Q: What does LAK on r²SCAN geometries give for a Ga atom (bonded to 5 O; 2.40 Å from the defect) at interstitial H (charge +1; as a hydroxyl; nearest metals Ga at 2.4 Å, In at 2.6 Å, In at 2.7 Å, In at 2.9 Å and In at 3.1 Å) in a-InGaO (In:Ga = 3:1) (remark: such values missed their lab check; a learned potential made the glass)?
A: The gallium-71 quadrupolar coupling C_Q is 15.1 MHz.

Q: What does r²SCAN with semicore states give for a Ga atom (bonded to 4 O at 1.84 to 1.87 Å) (the lower in coupling of 2 such) in amorphous In-Ga-Zn oxide (In:Ga:Zn = 1:2:1) (defect-free, quenched sample 7) (remark: such values missed their lab check; a learned potential made the glass; the sign means little, as η is near 1)?
A: The gallium-71 quadrupolar coupling C_Q is 10.7 MHz.

Task: estimate the HSE06 on r²SCAN geometries result for a Ga atom (neighbours O at 1.83, 1.96, 2.05 and 2.07 Å; H at 1.68 Å; nearest metal Ga at 2.94 Å; 1.68 Å from the defect) at an O vacancy holding two H (charge 0; as two H on metals; the missing O was bonded to 1 In and 2 Ga; nearest metals Ga at 2.0 Å, Ga at 2.2 Å, In at 2.3 Å, Ga at 2.8 Å and Ga at 3.5 Å) in a-InGaO (In:Ga = 1:2) (remark: such values missed their lab check; a learned potential made the glass).
Answer: gallium-71 quadrupolar coupling C_Q 25.9 MHz and η (EFG) 0.61

Task: estimate the HSE06 on r²SCAN geometries result for a Ga atom (bonded to 4 O; 2.41 Å from the defect) at an O vacancy holding one H (charge -1; as H on metal; the missing O was bonded to 1 In, 1 Ga and 1 Zn; nearest metals Ga at 1.7 Å, Zn at 1.7 Å, In at 2.4 Å, Ga at 2.6 Å and In at 2.9 Å) in non-crystalline InGaZnO4 (remark: such values missed their lab check; a learned potential made the glass; it may ionize in a larger cell; metals trap two of the electrons, and in HSE06 such forms are almost never as stable as charge +1).
Answer: gallium-71 quadrupolar coupling C_Q 18.8 MHz